First-principles data

C9H9N5O (P-1, no. 2) was studied in r²SCAN+rVV10, where its field gradient Vzz (O) equals -13.2 ×10²¹ V/m², its field gradient's asymmetry (O) equals 0.64, its quadrupole coupling size (O) equals 8.18 MHz and its highest NQR line (O) equals 2.30 MHz.

Within r²SCAN+rVV10, SrAg3Se3 (R-3) is found to have a field gradient Vzz (Ag) of -1.65 ×10²¹ V/m², a field gradient's asymmetry (Ag) of 0.57, a field gradient Vzz (Sr) of 0.10 ×10²¹ V/m², a field gradient's asymmetry (Sr) of 0.00, a quadrupole coupling size (Sr) of 0.773 MHz and a highest NQR line (Sr) of 0.129 MHz.

Y4Pd2Zn5 (P2/m, no. 10) was studied in DFT-r2SCAN, where its field gradient Vzz (Pd) equals 13.0 ×10²¹ V/m², its field gradient's asymmetry (Pd) equals 0.54, its quadrupole coupling size (Pd) equals 207 MHz and its highest NQR line (Pd) equals 59.0 MHz.

PdSe2O5 (C2/c, no. 15) was studied in r²SCAN+rVV10, where its field gradient Vzz (Se) equals -38.8 ×10²¹ V/m² and its field gradient's asymmetry (Se) equals 0.34.